First-principles data

Ru-on-Ru(10-15) thermal ALD (precursor: Ru(ethylbenzene)(1,3-butadiene), reactant: HCOOH) (doses: 10 Pa for 2 s then 100 Pa for 10 s, with 5 s purges, PhEt: ethylbenzene) was studied in a mean-field microkinetic model on rev-vdW-DF2 (worse than guessing on published processes) (remark: this model missed its lab check; every site acts as a step edge in the model; the precursor already loosens a ligand as it lands; the model has no sink for the precursor's carbon, so any that stays limits growth; no growth of Ru, with solid C favoured; that may be false, as this functional puts deposition too far uphill), where its net number of Ru atoms deposited per unit area per cycle at 100 °C equals 0.00 atoms/nm², its net number of Ru atoms deposited per unit area per cycle at 200 °C equals 0.00 atoms/nm², its net number of Ru atoms deposited per unit area per cycle at 300 °C equals 0.00 atoms/nm² and its net number of Ru atoms deposited per unit area per cycle at 400 °C equals 0.00 atoms/nm². thermal ALD of RuSi on Ru/Si-terminated CsCl-type RuSi(110) from Ru(dmbd)(CO)3, then SiH2Cl2 (doses: 10 Pa for 2 s then 100 Pa for 10 s, with 5 s purges, dmbd: 2,3-dimethylbutadiene) was studied in a mean-field microkinetic model on optB88-vdW//rev-vdW-DF2 (worse than guessing on published processes) (remark: this model missed its lab check; growth from the precursor alone may be false; the model has no sink for the precursor's carbon, so any that stays limits growth; some by-products' volatility is assumed; no growth of RuSi, with solid SiC favoured; that may be false, as this functional puts deposition too far uphill), where its net number of Ru atoms deposited per unit area per cycle at 100 °C equals 0.00 atoms/nm² and its net number of Si atoms deposited per unit area per cycle at 100 °C equals 0.00 atoms/nm².